At the PBE level, beta-GaS shows an enthalpy of formation of -0.66 eV/atom. When it is measured, the formation enthalpy is -209.2 kJ/mol (298.15 K). At the r2SCAN+U+V level, LiNiFeCl<sub>6</sub> (space group Pnn2, #34) (element: Fe) shows a mean r2SCAN linear-response U of 3.86 eV and an average intersite interaction V with the ligands from r2SCAN linear-response theory of -0.29 eV. At the r2SCAN level, NpAsS (space group P4/nmm, #129) shows an atomic volume of 21.5 Å^3/atom. At the HSE06 with spin-orbit coupling level, Li2AgSb (space group F-43m) shows a ΔE<sub>g</sub> (smallest vertical gap minus band gap, HSE06 with SOC) of 0.07 eV and a decrease in the HSE06 bandgap on including SOC of 0.19 eV. According to r2SCAN, UFeGa<sub>5</sub> (space group P4/mmm, #123) has an atomic volume of 17.6 Å^3/atom. At the r2SCAN level, Ba<sub>3</sub>Ti<sub>3</sub>O<sub>6</sub>(BO<sub>3</sub>)<sub>2</sub> (space group P31m, #157) shows a compression modulus of 120 GPa. At the r2SCAN level, Na<sub>3</sub>Cu<sub>4</sub>O<sub>8</sub> (space group P-1, #2) shows a ratio of O(p) PDOS to total DOS at E<sub>F</sub> of 70 %. At the r2SCAN level, La3Ru2N6 (space group I4/mmm) shows a density of 7.64 g/cm3, a cohesion energy of 5.68 eV/atom and a total DOS at the Fermi energy of 0.32 per eV per atom.